Computed values

When a free-standing (-111) film of 6 cation layers cut from monoclinic (P21/c) ZrO2 (2×1 cell, bare, doped with 1 Si for Zr per 89 Å² cell, dopants in the outermost cation layer) is calculated with LDA on r2SCAN+rVV10 geometries (remark: not checked against measurements), the silicon doping energy ΔE for film + SiO2 (α-cristobalite) → doped film + ZrO₂ (monoclinic) is 0.716 eV per Si and the change in E_vac(dopant side) − E_vac(far side) due to doping is 0.37 eV.
We ran r2SCAN+rVV10 on a single W adatom on Au(111) under 3% of biaxial compression (remark: a lower site may have been missed) and found that its shortest adatom–Au bond length at the saddle point of the hop with the lowest activation energy is 2.63 Å, its Δz from the clean surface's topmost atom, at the saddle point of the hop with the lowest activation energy is 2.01 Å, its Bader charge at the saddle point for the most favorable hop is 0.66 e and its abs(μ_spin) on the adatom (Hirshfeld, easiest-hop saddle) is 3.74 μ_B.
We ran r2SCAN+rVV10 on the etch step (*Ge)GeF3 + F2(g) → *GeF + GeF4(g) (F2 breaking the last Ge-Ge back bond; once the site has reacted with 2 HF) on H-covered Ge(111) with one adatom bound to each topmost Ge (1.25 nm² cell) (remark: its k-points omit Γ, so the gap may be too wide) and found that its vacuum-aligned HOMO level of the starting slab is -5.44 eV and its pre-reaction lowest unoccupied energy level of the slab with respect to vacuum is -3.98 eV.
We ran transition-state theory on HSE06-D3(BJ)//r2SCAN+rVV10 on the etch step (*N)2SiF2 + ClF3(g) → (*N)SiF3 + *N(ClF2) (ClF3 breaking the Si-N back bond; once the site has reacted with 1 HF) on amorphous Si₃N₄ surface with 4.3 F/nm² and 4.3 NH/nm² (at the Si that starts bonded to F at 1.58, F at 1.58, N at 1.72 and N at 1.74 Å, whose 1.72 Å bond breaks, 1.16 nm² cell) (remark: r2SCAN+rVV10 missed its lab check on barriers; a lower path may exist; its edge-sharing tetrahedra may be unusually reactive; its electronic state is in doubt; one patch of a glass that a learned potential made; one site of one small amorphous model; the surface is metastable, as it has a lower form) and found that its log10(r/s⁻¹) for barrier crossing per vacant site from the gas at 1 Torr and 25 °C is -14.8, its log10(r/s⁻¹) for barrier crossing per vacant site from the gas at 1 Torr and 250 °C is -7.4, its log10(r/s⁻¹) for barrier crossing per vacant site from the gas at 1 Torr and 600 °C is -3.2, its common logarithm of the rate coefficient in s⁻¹ for crossing the barrier from the adsorbed state at 25 °C is -9.4, its common logarithm of the rate coefficient in s⁻¹ for crossing the barrier from the adsorbed state at 250 °C is 0.5 and its common logarithm of the rate coefficient in s⁻¹ for crossing the barrier from the adsorbed state at 600 °C is 5.8.
We ran r2SCAN meta-GGA on the beryllium–chlorine complex (Be_{Ga}–Cl_{O}) in monoclinic Ga₂O₃ (charge +2, at a 4-fold site of Ga and a 3-fold site of O, C1 symmetry, atom: the defect's Be, with 3 O and 1 Cl as neighbours) (remark: the ground state's spin is unsure) and found that its maximum eigenvalue of the atom's 3×3 on-site Hessian block (all other atoms frozen) is 20.1 eV/Å², its on-site force constant along the intermediate principal axis (all other atoms fixed) is 17.3 eV/Å² and its self-force constant along the softest principal axis with the rest of the lattice frozen is 6.74 eV/Å².
When a Ga atom (bonded to 4 O; 2.41 Å from the defect) at interstitial H (charge -1; as a hydroxyl; nearest metals Ga at 2.4 Å, In at 2.6 Å, In at 2.7 Å, In at 2.7 Å and In at 3.2 Å) in amorphous 10:1:1 indium-gallium-zinc oxide is calculated with r2SCAN meta-GGA (remark: not checked against measurements; a learned potential made the glass; metals trap two of the electrons, and in HSE06 such forms are almost never as stable as charge +1; includes a lasting rearrangement of the glass; without the cell's charged background, about 0.2 eV higher per unit of positive charge; with the core hole its sign may differ), the initial-state chemical shift of the Ga 1s binding energy from its mean in the defect-free film is 0.35 eV and the defect-induced initial-state shift in the Ga 1s binding energy of the same atom is 0.31 eV.
When one impact of a neutral 25 eV Ne atom on Si(100)-(2×1) with Cl-saturated dimers (1 Cl on each dimer Si) (incident along the normal, on a line that passes 1.91 Å from Si 1.2 Å below the top and 0.14 Å from Si 2.5 Å below the top, slab at 0 K, depths below the host's highest atom, negative above it) is calculated with r2SCAN molecular dynamics (remark: one trajectory, not a mean), the slab kinetic energy at 0.8 fs is 0.00 eV, the slab kinetic energy at 5 fs is 0.00 eV, the slab kinetic energy at 9.3 fs is 0.00 eV, the slab kinetic energy at 13.5 fs is 0.01 eV, the slab kinetic energy at 17.7 fs is 0.01 eV and the slab kinetic energy at 21.9 fs is 0.02 eV.
We ran r2SCAN with half a core hole on an O atom (neighbours In at 2.14 Å (which has 6 O), In at 2.16 Å (6 O), In at 2.16 Å (6 O), In at 2.20 Å (6 O)) in a-In₂O₃ (defect-free, quenched sample 5, 1 eV broadening, energy scale calibrated to ZnO's measured peak) (remark: not checked against measurements; a learned potential made the glass) and found that its maximum cross-section σ_max of the 1st of 2 O K-edge absorption peaks is 1.49 Mb and its X-ray absorption cross-section σ at the 2nd of 2 O K-edge peaks is 1.16 Mb.
We ran PBE0-D3(BJ) on r2SCAN+rVV10 geometries on the reaction Si-O + HCl → Si-Cl + H-O of one molecule with one Si-O bond in Hf₂Si₂O₅N₂ (amorphous) (at one 1.67 Å bond picked as typical, with the attacked Si bonded to 2 O and 2 N, and the leaving O to 2 Si at an angle of 129° to the bond) (remark: the same calculation in r2SCAN+rVV10 missed its lab check on reaction energies; a learned potential made the glass; other bonds change too; the search is unsure in glasses with a metal) and found that its reaction energy relative to the gas-phase molecule and the pristine glass (negative = exothermic) is 0.74 eV.
We ran HSE06 hybrid DFT on Be on Si's site next to interstitial F in 4H-SiC in P63mc (4H polytype, charge 0, spin 1/2, on the hexagonal site of Si, about Cs symmetry, nucleus: Si with 4 C at 1.88 to 1.89 Å, 4.54 Å from the atom with the most spin) (remark: the isotropic part lacks core polarization) and found that its ²⁹Si Fermi contact term is -8.20 MHz and its ²⁹Si anisotropic hyperfine parameter b (with A∥ = a + 2b) is -1.71 MHz.
We ran r2SCAN meta-GGA on Ag in Fm-3m, No. 225 (in shear on (111) along [-1-12], other stresses relaxed) (remark: past the first instability in r2SCAN) and found that its lowest phonon frequency at 14% shear strain (small-supercell wavevectors, translational modes excluded, negative if imaginary) is 0.95 THz and its lowest phonon frequency at 21% shear strain (small-supercell wavevectors, translational modes excluded, negative if imaginary) is -0.71 THz.
When the manganese–silicon complex (Mn_{Ga}–Si_{Ga}) in GaN (charge 0, spin 5/2, about Cs symmetry, nucleus: Si with 4 N at 1.74 to 1.79 Å, part of the defect, 3.18 Å from the atom with the most spin) is calculated with HSE06 hybrid DFT (remark: the isotropic part lacks core polarization), the smallest-magnitude principal value of the ²⁹Si hyperfine tensor is -2.08 MHz, the ²⁹Si principal hyperfine coupling constant (intermediate in magnitude) is -2.34 MHz and the largest-magnitude principal value of the ²⁹Si hyperfine tensor is -3.69 MHz.
When substitutional Zr on a top-layer Si site of the Mo/Si-terminated tetragonal MoSi₂(110) surface is calculated with RPBE on rescaled rev-vdW-DF2 geometries (remark: the same calculation in rev-vdW-DF2 missed its lab check on pure metals), the energy to replace one silicon atom with zirconium using the elemental solids as reservoirs is -0.09 eV and the seg. energy (ref. like site at depth 4.5 Å, negative favors this site) is -1.99 eV.
We ran RPBE on rescaled r2SCAN geometries on a freestanding 0.21-nm-thick (11-20)-oriented thin film of Pd₂Al₃ in P-3m1, No. 164 (1 atomic layer, 300 K, current along [1-100]) (remark: not checked against measurements) and found that its ballistic Landauer conductance per width is 2.79 G₀/nm, its ballistic conductance per unit area is 1.01 ×10¹⁵ S/m², its Sharvin conductance per unit area relative to the bulk value is 1.80 and its conductivity normalised by its bulk value at the same constant τ is 1.34.
When an O atom (bonded to 3 In at 2.09 to 2.14 Å) in amorphous In-Ga-O with In:Ga = 3:1 (defect-free, quenched sample 6) is calculated with r2SCAN meta-GGA (remark: such values missed their lab check; a learned potential made the glass), the ¹⁷O quadrupolar coupling constant C_Q is 5.27 MHz and the EFG asymmetry parameter η is 0.38.
When a Si atom (in H4Si2; bonded to 2 H and Si, and to N of the surface; one of 2 alike) of reacted Si2H6 (split into H4Si2 (on N) and 2 × H (on Al)) on clean (10-10)-oriented AlN surface (coverage 1.08 per nm²) is calculated with r2SCAN on r2SCAN+rVV10 geometries (remark: other products may be lower), the net Bader charge of the silicon atom in the ground state is 2.07 e, the Bader charge of Si with the core hole (hole charge included) is 1.16 e and the gain in QTAIM electron population of the adsorbate due to the core hole (exaggerates the charge transfer) is 0.51.
We ran HSE06 hybrid DFT on As-vacancy defect near the interface between Al₂O₃ and In₀.₅Ga₀.₅As(110) (0.6 Å into the In0.5Ga0.5As from interface 1, the upper (110) face of In0.5Ga0.5As against Al2O3, at a site bonded to 1 Al + 2 Ga + 1 In) (remark: one site in one model) and found that its total spin magnetisation in charge state -1 is 0.00 μ_B and its smallest Ga-In spacing across the vacancy for defect charge -1 is 2.70 Å.
When the silicon–vacancy complex (Si_{B}–V_{N}) in hexagonal BN (at the measured lattice, charge -1, spin 1/2, about C2 symmetry, nucleus: N with 2 B at 1.42 to 1.43 Å and 1 Si at 1.86 Å, 1.86 Å from the atom with the most spin, mean of 2 alike) is calculated with DD-PBE0 on HSE06 geometries, the isotropic part of the nitrogen-14 hyperfine tensor is 7.34 MHz, the axial part b of the ¹⁴N hyperfine interaction (A∥ = a_iso + 2b) is 1.03 MHz, the ¹⁴N nuclear quadrupole coupling constant is -0.54 MHz and the N↑ − N↓ in the atom's Voronoi cell is 0.023 electrons.
When a chlorine atom occupying a selenium lattice site in rhombohedral Bi₂Se₃ in R-3m, No. 166 (on the 6c site with 3 Bi neighbours at a mean 2.85 Å) is calculated with DD-RSH-CAM, the minimum Cl–Bi interatomic distance in charge state +1 is 2.92 Å and the Cl dopant offset from the lattice site at q = +1 is 0.16 Å.
When the Ge-Ge bond-breaking attack of OH⁻(aq) on the Ge(GeH₃)(OH)₂-GeH₃ cluster model of germanium (6 further explicit waters, etchant at 1 mol/L, associative path) is calculated with PBE0-D3(BJ)/SMD//B3LYP-D4 (remark: this method missed its lab check; the change with temperature is unreliable; ωB97M-V's barriers for Ge and SiGe are far above those from measured etch rates), the log10 of the Eyring rate constant per bond (s⁻¹) at 80 °C and 1 M etchant is 2.0.
When the reaction Ru(tmm)(CO)3* → Ru(tmm)(CO)2* + CO* on Ru(0001) precovered with 7.5 CO per nm² (1.59 nm² cell, tmm: trimethylenemethane) is calculated with harmonic transition-state theory on r2SCAN+rVV10//rev-vdW-DF2 (remark: the same calculation in rev-vdW-DF2 missed its lab check on clean surfaces' barriers; an earlier saddle may be higher; may be too fast, as any rise to the separated fragments isn't counted), the lg(k_fwd/s⁻¹) at 200 °C is 12.0, the lg(k_fwd/s⁻¹) at 300 °C is 12.2, the lg(k_fwd/s⁻¹) at 400 °C is 12.3 and the decadic logarithm of the reactive sticking coefficient at 300 °C in the absence of blocking by the layer is 0.0.
When P impurity at the bcc W Σ9 (114)[1-10] symmetric tilt GB (interstitial, 4.69 solute atoms per nm²) is calculated with r2SCAN + Landauer transport (remark: this method missed its lab check on pure metals' clean boundaries; the solute changed the boundary's structure; may not be converged), the RA_doped − RA_clean is 0.59 fΩ m², the specific resistance (resistance × area) is 1.92 fΩ m², the R̄ is 62.5 % and the Landauer conductance per unit area is 0.3259 ×10¹⁵ S/m².
We ran r2SCAN + Landauer transport on the CsCl-type RuAl Σ3 (111)[1-10] symmetric tilt boundary with Ni replacing Al (6.49 solute atoms per nm²) (remark: this method missed its lab check on pure metals' clean boundaries; the functionals differ widely on the added resistance; the functionals differ on the solute's moment; may not be converged) and found that its RA_doped − RA_clean is 0.6 fΩ m², its specific resistance (resistance × area) is 2.10 fΩ m², its R̄ is 74.5 % and its Landauer conductance per unit area is 0.3545 ×10¹⁵ S/m².
We ran rev-vdW-DF2 on a bilayer of BiTeBr (Br-Bi-Te from the bottom) on BiTeBr (Te-Bi-Br from the bottom) sliding from AbC AbC to AbC BcA stacking (sites lettered from the bottom, anions in capitals) (remark: not checked against measurements) and found that its lattice constant set equal to that of the freestanding monolayer is 4.279 Å.
When the etch step (*O)SiF3 + FNO(g) → *ONO + SiF4(g) (FNO breaking the last Si-O back bond; once the site has reacted with 2 HF) on amorphous SiO2 with 4.1 F per nm² (at the Si that starts bonded to F at 1.56, F at 1.57, F at 1.57 and O at 1.60 Å, whose 1.60 Å bond breaks, 1.45 nm² cell) is calculated with transition-state theory on HSE06-D3(BJ)//r2SCAN+rVV10 (remark: r2SCAN+rVV10 missed its lab check on barriers; a lower path may exist; one patch of a glass that a learned potential made; one site of one small amorphous model; the surface is metastable, as it has a lower form), the log10(r/s⁻¹) for barrier crossing per vacant site from the gas at 1 Torr and 25 °C is -7.3, the log10(r/s⁻¹) for barrier crossing per vacant site from the gas at 1 Torr and 250 °C is -4.1, the log10(r/s⁻¹) for barrier crossing per vacant site from the gas at 1 Torr and 600 °C is -2.1, the common logarithm of the rate coefficient in s⁻¹ for crossing the barrier from the adsorbed state at 25 °C is -1.9, the common logarithm of the rate coefficient in s⁻¹ for crossing the barrier from the adsorbed state at 250 °C is 3.4 and the common logarithm of the rate coefficient in s⁻¹ for crossing the barrier from the adsorbed state at 600 °C is 6.2.
We ran transition-state theory on PBEsol with r2SCAN+rVV10's prefactor on a single Mo adatom on Al(111) with Ti in a quarter of its top layer (remark: not checked against measurements; the added element's arrangement is assumed) and found that its jump rate per path along the easiest diffusion direction at 25 °C is 7.3e-05 s⁻¹, its jump rate per path along the easiest diffusion direction at 100 °C is 0.17 s⁻¹, its jump rate per path along the easiest diffusion direction at 250 °C is 1100 s⁻¹ and its jump rate per path along the easiest diffusion direction at 400 °C is 150000 s⁻¹.
We ran PBEsol on HSE06 geometries on the silicon–titanium complex (Si_{Hf}–Ti_{Hf}) in baddeleyite-type HfO₂ (charge -1, spin 1/2, about C1 symmetry) and found that its net spin magnetization summed over all Hf sites is 0.06 electrons, its net spin magnetization summed over all O sites is 0.11 electrons, its net spin magnetization summed over all Si sites is 0.00 electrons and its net spin magnetization summed over all Ti sites is 0.83 electrons.
When Ir(cyclo[CH₂CHCHCHCHCH])(EtCp)(a) → Ir(EtCp)(a) + cyclo[CH₂CHCHCHCHCH](a) on the Ir(100) facet is calculated with r2SCAN+rVV10//rev-vdW-DF2 (remark: this method puts whole depositions too far uphill; an adsorbate's ring lies on the surface, and has nearly left its metal), the ΔE_rxn (species adsorbed separately) is -1.27 eV.
When an N atom (in C8H19N2Ta; bonded to 2 C and Ta) of the adsorbed product of the step O-H* + O-Ta(NtBu)(NEt2)2* → (O)2Ta(NtBu)(NEt2)* + HNEt2 (earlier: Ta(NtBu)(NEt2)3 binds at O-H and loses NEt2 as HNEt2) on amorphous InGaZnO₄ surface at a coverage of 6.9 OH per nm² (coverage 0.86 per nm²) is calculated with HSE06 ΔSCF on r2SCAN+rVV10 geometries (remark: not checked against measurements; one small patch, and a learned potential made the glass; the surface is metastable, as it has a lower form; the product may have lower forms), the core-level nitrogen 1s binding-energy shift relative to N bonded to 2 C and Ta in gaseous Ta(NtBu)(NEt2)3 is -0.70 eV.
We ran harmonic transition-state theory on rev-vdW-DF2 on the reaction ZrCpCl3* + AlH2* → ZrCpCl2* + AlH2Cl* on Al-terminated D023-ZrAl3(110) (remark: this method missed its lab check on barriers; the barrier may be too low, as DFT didn't follow the whole path) and found that its log10(k_f/s⁻¹) at 200 °C, per site at unit coverages is 9.1, its log10(k_f/s⁻¹) at 300 °C, per site at unit coverages is 9.7, its log10(k_f/s⁻¹) at 400 °C, per site at unit coverages is 10.1 and its log10 of the reverse rate coefficient in s⁻¹ per surface site at 300 °C, for unit coverages of the reacting species is 4.2.
We ran HSE06 hybrid DFT on the cadmium–oxygen complex (Cd_{Ga}–O_{P}) in GaP (charge -1, spin 1/2, about C3v symmetry, nucleus: Ga with 4 P at 2.36 to 2.38 Å, 4.0 Å from the atom with the most spin, mean of 6 alike) (remark: this charge is never the stable one; probably depends on the cell's size; the isotropic part lacks core polarization) and found that its gallium-69 hyperfine parameter along the principal axis of weakest coupling is 109 MHz, its intermediate-magnitude principal value of the ⁶⁹Ga hyperfine tensor is 111 MHz and its principal value of A(⁶⁹Ga) with the greatest magnitude is 119 MHz.
When La on Al's site next to Y on Al's site in alpha-Al2O3 in R-3c (charge +1, spin 1/2, about C1 symmetry, nucleus: Al with 6 O at 1.84 to 1.97 Å, 1.87 Å from the atom with the most spin) is calculated with HSE06 hybrid DFT (remark: the isotropic part lacks core polarization), the ²⁷Al isotropic hyperfine coupling constant is -10.6 MHz and the ²⁷Al anisotropic hyperfine constant b (A∥ = a + 2b) is 0.70 MHz.